Simulation summary

According to DFT-r2SCAN, AgTaO3 [C2/m] (+1.6% biaxial strain in the (010) plane) has a lattice constant a of 9.676 Å, a lattice constant b of 8.221 Å, a lattice constant c of 7.330 Å, a density of 7.693 g/cm³, a mean distance to the nearest neighbour of 1.970 Å and a shortest distance from O to its first shell of neighbours of 1.814 Å. In the lab, unstrained AgTaO3 (perovskite type) shows a density of 9.244 g/cm³ (X-ray cell volume).
At the rev-vdW-DF2 level, 3R-WS2 [R3m] (-2.4% biaxial strain in the (0001) plane) shows a lattice constant a of 3.098 Å, a lattice constant c of 18.80 Å, a density of 7.905 g/cm³, a mean distance to the nearest neighbour of 2.403 Å, a shortest distance from W to its first shell of neighbours of 2.402 Å and a longest distance from W to its first shell of neighbours of 2.403 Å. Experiment gives unstrained WS2 (3R, R3m) a = 3.158, c = 18.49 Å and a density of 7.73 g/cm³.
At the DFT-r2SCAN level, monoclinic ordered Hf0.5Zr0.5O2 [P2/c] shows a lattice constant a of 5.662 Å, a lattice constant b of 5.662 Å, a lattice constant c of 6.016 Å, a density of 6.512 g/cm³, a mean distance to the nearest neighbour of 2.062 Å and a β of the conventional cell of 118.0 °.
At the HSE06+D3 level, Zr3SeS5 [R3] (-0.5% biaxial strain in the (0001) plane) shows a lattice constant a of 6.337 Å, a lattice constant c of 18.25 Å, a density of 4.024 g/cm³, a mean distance to the nearest neighbour of 2.564 Å, a shortest distance from S to its first shell of neighbours of 2.549 Å and a longest distance from S to its first shell of neighbours of 2.553 Å.
At the DFT-r2SCAN level, triclinic ordered BaGaTa0.5Nb0.5O5 [P-1] (+1.2% biaxial strain parallel to (001)) shows a lattice constant a of 5.898 Å, a lattice constant b of 6.006 Å, a lattice constant c of 7.535 Å, a density of 6.060 g/cm³, a mean distance to the nearest neighbour of 1.983 Å and a shortest distance from Nb to its first shell of neighbours of 1.956 Å.
According to DFT-HSE06, orthorhombic Cs2AuCl [Cmcm] (-1.2% biaxial strain parallel to (001)) has a lattice constant a of 4.969 Å, a lattice constant b of 27.19 Å, a lattice constant c of 5.101 Å, a density of 4.802 g/cm³, a mean distance to the nearest neighbour of 3.352 Å and a shortest distance from Cs to its first shell of neighbours of 3.413 Å.
According to HSE06+D3, hexagonal BCl3 [P6_3/m] (at 3 GPa) has a lattice constant a of 5.758 Å, a lattice constant c of 6.045 Å, a density of 2.242 g/cm³, a mean distance to the nearest neighbour of 1.725 Å, a shortest distance from B to its first shell of neighbours of 1.725 Å and a longest distance from B to its first shell of neighbours of 1.725 Å. Measurements on BCl3 (BCl3 type, P63/m) at ambient pressure find a = 6.08, c = 6.55 Å (108 K). Measurements on BCl3 (hexagonal, P63) at ambient pressure find a density of 1.8 g/cm³ (calculated from crystal structure).
At the DFT-r2SCAN level, trigonal ordered Ta0.5Nb0.5Mo2 [P-3m1] shows a lattice constant a of 4.503 Å, a lattice constant c of 5.573 Å, a density of 11.16 g/cm³ and a mean distance to the nearest neighbour of 2.754 Å.
At the DFT-r2SCAN level, trigonal NiCu2 [P-3m1] (+1.5% uniaxial strain parallel to [11-20]) shows a lattice constant a of 2.490 Å, a lattice constant c of 6.126 Å, a density of 9.280 g/cm³, a mean distance to the nearest neighbour of 2.486 Å, a shortest distance from Ni to its first shell of neighbours of 2.486 Å and a longest distance from Ni to its first shell of neighbours of 2.530 Å.
According to DFT-r2SCAN, monoclinic YScCu2Te4 [P2/m] has a lattice constant a of 6.877 Å, a lattice constant b of 4.271 Å, a lattice constant c of 7.453 Å, a density of 5.857 g/cm³, a mean distance to the nearest neighbour of 2.692 Å and a β of the conventional cell of 92.66 °.
At the DFT-r2SCAN level, AlB2-type MnB2 [P6/mmm] (+0.75% uniaxial strain along [1-100]) shows a lattice constant a of 3.021 Å, a lattice constant c of 3.017 Å, a density of 5.355 g/cm³, a mean distance to the nearest neighbour of 1.925 Å, a shortest distance from B to its first shell of neighbours of 1.738 Å and a longest distance from B to its first shell of neighbours of 1.746 Å. Experimentally, unstrained MnB2 (hexagonal, P6/mmm) has a = 3.009, c = 3.037 Å and a density of 5.3 g/cm³ (298 K).
According to DFT-r2SCAN, tetragonal MgTi2Mo [P4/mmm] has a lattice constant a of 3.242 Å, a lattice constant c of 6.746 Å, a density of 5.057 g/cm³ and a mean distance to the nearest neighbour of 2.773 Å.
According to DFT-r2SCAN, rhombohedral MgHg6Te7 [R3m] (+0.8% uniaxial strain parallel to [0001]) has a lattice constant a of 4.634 Å, a lattice constant c of 79.92 Å, a density of 7.109 g/cm³, a mean distance to the nearest neighbour of 2.839 Å, a shortest distance from Te to its first shell of neighbours of 2.810 Å and a longest distance from Te to its first shell of neighbours of 2.868 Å.
At the DFT-r2SCAN level, 2H-SiC (-4.5% uniaxial strain parallel to [0001]) shows a lattice constant a of 3.088 Å, a lattice constant c of 4.820 Å, a density of 3.346 g/cm³, a mean distance to the nearest neighbour of 1.843 Å, a shortest distance from C to its first shell of neighbours of 1.843 Å and a longest distance from C to its first shell of neighbours of 1.871 Å. Measurements on unstrained SiC (2H wurtzite, P63mc) find a density of 3.2 g/cm³ (single crystal, X-ray density, X-ray diffraction). Measurements on unstrained SiC (α, wurtzite, P63mc) find a = 3.081, c = 5.039 Å.
According to DFT-r2SCAN, orthorhombic ordered YGa1.5Al1.5 [Pmmm] has a lattice constant a of 4.248 Å, a lattice constant b of 4.274 Å, a lattice constant c of 8.391 Å, a density of 5.100 g/cm³ and a mean distance to the nearest neighbour of 2.970 Å.
At the DFT-r2SCAN level, tetragonal Hf4IrAu [P4/mmm] (+1% uniaxial strain parallel to [001]) shows a lattice constant a of 3.231 Å, a lattice constant c of 11.24 Å, a density of 15.60 g/cm³, a mean distance to the nearest neighbour of 2.900 Å, a shortest distance from Au to its first shell of neighbours of 2.966 Å and a longest distance from Au to its first shell of neighbours of 3.231 Å.